| Compound | Symmetry | System | Theory | Remark | Result |
|---|---|---|---|---|---|
| HfF4(100) with a single HfF4 unit added | - | reaction Hf(hfac)2* + F* + Hhfac(g) → Hf(hfac)3* + HF(g) at the added Hf atom (originally bonded to 6 F), 1.52 nm^2 surface supercell | RPBE//r2SCAN+rVV10 | not checked against measurements; a state may be metastable; crowded by its periodic images | energy of reaction for ligand uptake 2.26 eV |
| the gas-phase dissociative electron attachment e⁻ + MgCp(SH) → Mg(SH)⁻ + Cp | - | - | CCSD(T)//ωB97X-D3(BJ) | not checked against measurements | 0 K thermochemical threshold energy 2.20 eV |
| elementary step SiCl3CH3* + * → SiCl2CH3* + Cl* on C54-TiSi2(111) with Si termination | - | - | rev-vdW-DF2 | - | Si–Cl distance in the transition state, breaking bond 2.33 Å; rigid-slab imaginary frequency at the first-order saddle point, given as a positive number 79 cm^-1; net charge on the adsorbate at the saddle point (Bader partitioning) -0.34 e; ZPE difference between transition state and initial state -0.03 eV |
| aqueous conversion of [Hf(C2H3O2)2(OH)2(H2O)2] (pentagonal bipyramidal, singlet, ligand bound by 3 carboxyl O) to [Hf(C2H3O2)2(OH)2(H2O)2] (octahedral, singlet, ligand bound by 2 carboxyl O) | - | ligand, in any protonation state: acetate | r2SCAN-D4/SMD//B3LYP-D4 with no outer waters | not checked against measurements | standard Gibbs energy change at 25 °C -3.6 kJ/mol |
| interstitial Zn atom in normal-density a-SiO2 generated by bond switching | - | charge state +2, averaged over the lowest-energy site in each cell | r2SCAN | the glass is a bond-switching model | Zn Bader charge 1.42 e; total spin moment of the cell 0 μB |
| gas-phase reaction ZnCl(OiPr) → ZnHCl + Me2CO | - | - | transition-state theory on r2SCAN-D4//PBE0-D3(BJ) | not checked against measurements | log10[k∞(200 °C)/s⁻¹] -0.5; log10[k∞(300 °C)/s⁻¹] 1.9; log10[k∞(400 °C)/s⁻¹] 3.6 |
| transfer of one oxygen atom from adsorbed MoO(NH) to the Mo/N-terminated β-Mo2N(001) surface to leave adsorbed Mo(NH) | - | - | harmonic transition-state theory on optB88-vdW//rev-vdW-DF2 | the same calculation in rev-vdW-DF2 missed its lab check on barriers; the program warned about an electronic state; the saddle has no imaginary mode on a rigid slab | log10 of the reverse rate coefficient in s⁻¹ per surface site at 300 °C, for unit coverages of the reacting species 8.2 |
| O vacancy occupied by two H in amorphous In-Ga oxide with In:Ga = 3:1 | - | mean of the values at the individual sites | DD-PBE0 + transition-state theory with r2SCAN prefactors | a learned potential made the glass; not checked against measurements; only 4 of 8 sites gave a value; a larger cell would probably lower r2SCAN's barrier at most sites | log10 rate constant (s⁻¹) for the lowest-barrier formation of H2 from two metal-bound H, q = 0, T = 100 °C -2.7; log10 rate constant (s⁻¹) for the lowest-barrier formation of H2 from two metal-bound H, q = 0, T = 250 °C 1.9; log10 rate constant (s⁻¹) for the lowest-barrier formation of H2 from two metal-bound H, q = 0, T = 400 °C 4.5 |
| cyclo[CH2CH2CH2CH2CH2] adsorbate on the Si-terminated (10-12) surface of TaSi2 | - | - | optB88-vdW//rev-vdW-DF2 | the same calculation in rev-vdW-DF2 missed its lab check | E_ads (negative if bound) -0.53 eV; reaction energy of formation from gaseous CH4 and gaseous H2 2.95 eV |
| step c-[CH(SiH2)CHCHCHCH](ad) → c-[CH(SiH)CHCHCHCH](ad) + H(ad) on the Si-terminated (011) facet of MnP-structured RhSi (b < a < c) | - | - | r2SCAN+rVV10//rev-vdW-DF2 | the same calculation in rev-vdW-DF2 missed its lab check | intrinsic activation energy of the surface step, from the adsorbed reactant 0.59 eV |
| Ga1 N1 | P63mc, No. 186 | ordered alloy formed by replacing 1 out of every 4 Ga atoms with Al, hexagonal wurtzite, P3m1-symmetric Ga3AlN4 cell with no net charge, containing pure Al (0001) atomic layers, stretched along [0001], free of lateral and shear stress | PBEsol | - | true tensile stress at 1% strain 3.45 GPa; true tensile stress at 2.5% strain 8.60 GPa; true tensile stress at 5% strain 16.9 GPa; true tensile stress at 7.5% strain 24.3 GPa; true tensile stress at 10% strain 30.4 GPa; true tensile stress at 12.5% strain 34.4 GPa |
| bare Si0.5Ge0.5(100), with buckled dimers (p(2×2)) | - | SiCl4 adsorbed, 1.22 nm² cell, gas at 10 Pa | transition-state theory on rev-vdW-DF2//r2SCAN+rVV10 | not checked against measurements; one random arrangement of the alloy | log10 of the equilibrium fractional coverage by the intact molecule at 250 °C, ignoring reactions -8.3 |
| atomic O overlayer on Ni-terminated δ-Ni2Si(100), with axes b < a < c | - | cell cross-section 1.05 nm^2 | RPBE//rev-vdW-DF2 | not checked against measurements; the surface itself rearranges | E_form per adsorbate (mean, 7.6 nm⁻², O2(g) reference) -2.06 eV; E_form per adsorbate (mean, 9.6 nm⁻², O2(g) reference) -2.00 eV |
| the gas-phase dissociative electron attachment e⁻ + Si(OMe)2(OtBu) → Si(OMe)2 + OtBu⁻ | - | - | PBE0-D3(BJ)//ωB97X-D3(BJ) | not checked against measurements | 0 K thermochemical threshold energy 1.21 eV |
| gaseous Si(NH2)(OMe)2 | - | name: amidodimethoxosilicon | ωB97M-V//ωB97X-D3(BJ) | - | √⟨r²⟩ of the orbital emptied upon vertical ionization 1.7 Å |
| amorphous InGaZnO4 (cooled at 3 K/ps) | - | O atom (neighbours Zn at 1.98 Å (which has 4 O), In at 2.08 Å (5 O), In at 2.13 Å (5 O), In at 2.54 Å (4 O); 3.09 Å from the defect) at an O vacancy (charge 0; the missing O was bonded to 3 In; nearest metals In at 1.9 Å, In at 2.0 Å, In at 2.1 Å, Zn at 2.9 Å and Ga at 3.4 Å) | r2SCAN ΔSCF | not checked against measurements; a learned potential made the glass | core-electron binding energy shift ΔCEBE of O 1s from the O mean in the defect-free film -0.41 eV |